Calculated properties

formula  space group  method  mean distance from the Te site to its 6 nearest neighbours [Å]
LiNaBi2Te4  P2/m  DFT (PBEsol)  3.120